Compound	Symmetry	Case	Theory	Strain normal to the (001) plane [%]
NbO8Zr3	P-4m2, no. 115	(001) plane strained biaxially by -3%	PBEsol	1.700
ordered Cd0.2Zn0.8Te	I-4m2, no. 119	(001) plane strained biaxially by +0.5%	PBE	-0.557
Cd4O4PY	P4/mmm, no. 123	(001) plane strained biaxially by +0.8%	PBE	-0.539
Al2NiRu	P4/mmm, no. 123	(001) plane strained biaxially by -2%	PBEsol	1.632
Br5CoCs3	I4/mcm, no. 140	(001) plane strained biaxially by -2%	PBE	1.943
AgAl3	P4/mmm, no. 123	(001) plane strained biaxially by -3%	PBE	1.740
NbO4Zr	P-4m2, no. 115	(001) plane strained biaxially by -1.5%	r2SCAN	0.840
BrCa2ClH2	P4mm, no. 99	(001) plane strained biaxially by -2%	PBE+D3(BJ)	3.840
Ga4PAs3	I-42m	-4.5% biaxial strain in the (001) plane	PBE	3.718
EuO6Ta2	P4/mmm, no. 123	(001) plane strained biaxially by -2.4%	PBE	1.611
GePbCSn	P-4m2	-1.6% biaxial strain in the (001) plane	PBE	2.003
MoAs	I41md	-1% biaxial strain in the (001) plane	PBEsol	1.151